First-principles data

Compound  Space group  Case  Theory  Remark  Result
CHCHO(ads) on Cu(111)  -  -  rev-vdW-DF2  -  shortest bond from adsorbate C to surface Cu 2.03 Å; shortest bond from adsorbate O to surface Cu 1.98 Å; longest C-H bond length within the adsorbate 1.11 Å; C-C bond length within the adsorbate 1.42 Å; C-O bond length within the adsorbate 1.28 Å
Ru(0001), with a quarter layer of O in hcp hollows (2×2)  -  F atom (bonded to N; one of 3 alike) of intact adsorbed NF3, coverage 0.99 per nm²  r2SCAN ΔSCF on r2SCAN+rVV10 geometries  not checked against measurements; at best metastable, as a reacted form is lower  core-level F 1s binding-energy shift (relative to F bonded to N in gaseous NF3, after adding the adsorbate-free surface's work function) -3.37 eV; initial-state part of the F 1s shift (relative to F bonded to N in gaseous NF3, after adding the adsorbate-free surface's work function) 0.80 eV; final-state (screening) part of the F 1s shift (relative to F bonded to N in gaseous NF3, after adding the adsorbate-free surface's work function) -4.17 eV
protolysis reaction MoF6(g) + (CH3)3CNH2(g) → Mo((CH3)3CNH)F5(g) + HF(g)  -  -  PBE0-D3(BJ)//ωB97X-D3(BJ)  the same calculation in ωB97M-V missed its lab check on transition metals' reaction enthalpies  reaction enthalpy at 298 K -0.7 kJ/mol
O at an interstitial site in amorphous Ga-Zn oxide (Ga:Zn = 1:1 at. ratio)  -  at a site where it rests at charge 0 as a peroxide ion, with O bonded to Ga at 1.88 Å, Zn at 1.99 Å, and O bonded to Zn at 1.98 Å, Zn at 1.98 Å  HSE06 (relaxed in HSE06)  a learned potential made the glass; not checked against measurements, and a related check on crystals missed; the RPA puts such levels lower in energy; one site in one model  transition level below conduction band (0/-2) 1.00 eV
free-standing rutile (P42/mnm) GeO2(101) slab with 6 cation layers  -  2×1 cell, with 1 H2O taken up on each face per 46 Å² cell  LDA on r2SCAN+rVV10 geometries  the same calculation in r2SCAN+rVV10 missed its lab check  surface energy (mean of both faces, relative to the crystal and free H2O at 0 K) 1.25 J/m²; energy change from the bare film (per H2O taken up, negative if favorable) -2.004 eV
free-standing (011) slab of polar orthorhombic (Pca21) HfO2 with 8 cation layers  -  polar axis c, with 3 HF taken up on each face per 37 Å² cell  PBEsol on r2SCAN+rVV10 geometries  not checked against measurements  energy of the crystal that it was cut from relative to the bulk monoclinic (P21/c) phase 60.0 meV per cation
gas-phase reaction W(NtBu)2(NEt2)2 → W(NtBu)2(NEt2) + NEt2  -  -  a collision-limit estimate on PBE0-D3(BJ)  not checked against measurements  log10 of an upper bound on the high-pressure rate constant in s⁻¹ (200 °C) -17.3; log10 of an upper bound on the high-pressure rate constant in s⁻¹ (300 °C) -10.6; log10 of an upper bound on the high-pressure rate constant in s⁻¹ (400 °C) -5.9
amorphous Si2N2O  -  reaction Si-N + HF → Si-F + H-N of one molecule with one Si-N bond, at one 1.73 Å bond picked for a low transition state, with the attacked Si bonded to 3 O and 1 N, and the leaving N to 3 Si at angles of 116° and 123° to the bond, in the product  r2SCAN+rVV10  a learned potential made the glass; the attacked bond doesn't fully break  Bader charge of the attacked Si 3.24 e; Bader charge of the leaving N -2.04 e; Bader charge of the molecule's F -0.88 e; Bader charge of the transferred H 0.50 e
gaseous OsO⁻  -  quartet, anion of: osmium monoxide  PBE0-D3(BJ)//ωB97X-D3(BJ)  the doublet is spin-contaminated, so the true gap may differ much  electronic energy of the doublet relative to the quartet 0.43 eV
surface reaction HI* + O* → OH* + I* on the Al-terminated Al3Ti(110) surface  -  -  harmonic transition-state theory on rev-vdW-DF2  this method missed its lab check on barriers  log10 of the forward rate constant in s⁻¹ (200 °C, per site at unit coverages) 12.8; log10 of the forward rate constant in s⁻¹ (300 °C, per site at unit coverages) 12.8; log10 of the forward rate constant in s⁻¹ (400 °C, per site at unit coverages) 12.8; log10 of the backward rate constant in s⁻¹ (300 °C, per site at unit coverages) 8.1
an O vacancy in amorphous In-Ga oxide (In:Ga = 1:1)  -  180-atom sample no. 4, Fermi level at the conduction band minimum, against ½O2  HISS  a learned potential made the glass; not checked against measurements; corrected for the glass's own relaxation  formation energy at the most stable site (charge +2) 3.41 eV
beta-Ga2O3  C2/m  Cu on Ga's site, octahedral Ga site, neutral, 2 unpaired electrons, 1e20 defects/cm³  r2SCAN + T-matrix and Boltzmann transport  this method missed its lab check; leaves out scattering by the defect's spin or reorientation; the longest shear waves are probably too slow  mean phonon-defect scattering rate (1 THz) 0.066 ns⁻¹
hexagonal molybdenum monophosphide  P-6m2  free-standing (0001) slab, 1.75 nm thick,, 11 atomic layers, both faces Mo-terminated  PBEsol on rescaled r2SCAN geometries  not checked against measurements  excess energy over the bulk crystal (0 K, surplus atoms referred to Mo metal) 0.353 eV/atom; excess energy per nominal surface area (0 K, surplus atoms referred to Mo metal) 3.48 J/m²
MeSO3H adsorbed on W(110), with half a layer of O in threefold hollows (2×1)  -  coverage 0.88 per nm², intact  r2SCAN+rVV10  at best metastable, as a reacted form is lower in r2SCAN+rVV10  shortest bond from adsorbate O to surface W 2.22 Å; shortest hydrogen bond (O-H···O, from the adsorbate's H to the acceptor) 1.51 Å; largest change in S-O bond length on adsorption -0.065 Å; largest change in O-H bond length on adsorption 0.061 Å; largest change in S-C bond length on adsorption -0.010 Å
gaseous TaCl(OMe)  -  name: chloro(methoxo)tantalum  ωB97M-V without VV10//ωB97X-D3(BJ)  a ground state's spin is unsure; spin-contaminated  dipole moment 3.56 D
the gas-phase reaction SiH3OC(CF3)(CHC(CF3)(O)) → SiHOC(CF3)(CHC(CF3)(O)) + H2  -  -  transition-state theory on r2SCAN-D4//ωB97M-V with Lindemann falloff  the same calculation in ωB97M-V missed its lab check on main-group rates  log10 of the rate constant in s⁻¹ (300 °C, in 100 Pa of N2) -8.5
amorphous InGaZnO_x (In/Ga/Zn molar ratio 3/1/2)  -  O atom (bonded to 2 In and 1 Zn at 1.90 to 2.06 Å), defect-free, quenched sample 1  HSE06 on r2SCAN geometries  such values missed their lab check; a learned potential made the glass  quadrupole coupling C_Q of ¹⁷O 5.60 MHz
(0001)-oriented wurtzite Zn0.67Mg0.33O between short-circuited niobium-terminated NbN(111) electrodes  -  8 cation planes thick, ordered alloy with zigzag chains of the rarer cation, rock-salt NbN strained to fit the film, single domain, at the interface that the polarization points away from  r2SCAN+rVV10  not checked against measurements; an interface reacted  areal density of contacts from the film's O to the electrode's Nb 18.4 per nm²; shortest length of contacts from the film's O to the electrode's Nb 2.03 Å; mean length of contacts from the film's O to the electrode's Nb 2.07 Å; areal density of contacts from the film's Zn to the electrode's Nb 22.0 per nm²; shortest length of contacts from the film's Zn to the electrode's Nb 2.90 Å; mean length of contacts from the film's Zn to the electrode's Nb 3.05 Å
4H-carborundum  -  point defect Cu_C, 4H polytype, quasi-cubic (k) C site, charge +3, Cu relaxed off the site, no free-carrier scattering, 1e20 defects/cm³  HSE06 (partly with r2SCAN force constants) + T-matrix and Boltzmann transport  the same calculation in r2SCAN missed its lab check on dopants that give free carriers; the defect's scattering is probably a little low; may not be converged in the phonon mesh; from a small supercell, whose images affect the defect strongly  lattice thermal conductivity at 300 K (perpendicular to c) 148 W/(m K); lattice thermal conductivity at 300 K (along c) 134 W/(m K)
host O atom near the interface of a-HfO2 on a-InGaZnO4  -  1.4 Å into the amorphous InGaZnO4 from interface 1, total charge +1, reaction: O-H → H on another O, sought towards the channel's middle  r2SCAN + harmonic transition-state theory  one path at one site in one model; the products have a lower arrangement; only H's modes are counted, with one too many at the saddle; no tunnelling; not checked against measurements  kinetic isotope effect on the reverse rate, hydrogen over deuterium (at 125 °C) 1.6; kinetic isotope effect on the reverse rate, hydrogen over deuterium (at 400 °C) 1.2
Al2O3 on cation-terminated In0.5Ga0.5As(001)  -  O atom (bonded to 3 Al at 1.80 to 2.04 Å and 1 In at 2.15 Å; 4.6 Å from the defect's centre; 1.4 Å into the amorphous Al2O3 from the interface) at an O vacancy (charge +2; 4.5 Å into the amorphous Al2O3 from the interface) in a stack  HSE06  one small model of the interface; the alloy is an ordered stand-in  intrinsic-atomic-orbital (IAO) charge of O (ground state) -0.85 e
RhCl(PF3)* → RhCl* + PF3* reaction on silicon-terminated MnP-type RhSi(011) (axes b < a < c)  -  -  RPBE//rev-vdW-DF2  a much lower path may exist  activation barrier from the adsorbed reactant 1.40 eV
the aqueous cleavage of the Ge-O bond of GeH2(SiH3)-OH (a cluster model of SiGe) by HF with H3O⁺  -  3 further explicit waters, etchant at 1 mol/L, its parts already together, associative path  ωB97M-V/SMD//B3LYP-D4  this method missed its lab check; no saddle was found, so a constrained structure stands in for it  electronic energy of the first transition state relative to the separated reactants (Ge-F forms and H transfer) -28.2 kJ/mol; electronic energy of the second transition state relative to the separated reactants (Ge-O breaks) -40.7 kJ/mol
the reaction CH3CH2CH2* → CH3CH2CH* + H* on Sc/Si-terminated ScSi(010) (axes c < a < b)  -  -  harmonic transition-state theory on r2SCAN+rVV10//rev-vdW-DF2  the same calculation in rev-vdW-DF2 missed its lab check on barriers; the program warned about an electronic state  log10 of the forward rate constant in s⁻¹ (200 °C) -3.8; log10 of the forward rate constant in s⁻¹ (300 °C) -0.8; log10 of the forward rate constant in s⁻¹ (400 °C) 1.3; log10 of the backward rate constant in s⁻¹ (300 °C, per site at unit coverages) 5.3